When InAs (F-43m) is measured, the surface energy is 0.43 J/m² (single crystal, (110) face, indentation). We ran DFT-PBEsol on the (10-10) surface of wurtzite InAs (P63mc) (14.9 Å film) and found that its surface energy is 0.5 J/m².

When a (110)-oriented surface of sphalerite-type CdSe (film 10.8 angstroms in thickness) is calculated with PBE+D4, the surface energy is 0.4 J/m².

We ran DFT-PBEsol on a (10-10)-oriented surface of Mg2O3Zn (P-3m1, no. 164) (film 10.4 angstroms in thickness) and found that its surface energy is 2.7 J/m².

When a (100)-oriented surface of C3Hf2N3Zr4 (C2/m, no. 12) (film 14.7 angstroms in thickness) is calculated with DFT-PBE, the surface energy is 3.0 J/m².